First-principles data

formula & space group & functional & remark & excess enthalpy over a mechanical mixture of P-3m1 TiTe$_{2}$ and P-3m1 HfTe$_{2}$ [meV per atom] \\
\hline
trigonal Hf$_{2}$TiTe$_{6}$ & P-31m & r²SCAN-L & doubtful: it includes the strain energy of another functional's geometry & 9.536 \\
HfTi2Te6 & P-31m & HSE06+D3(BJ) & doubtful: it includes the strain energy of another functional's geometry & 13.07 \\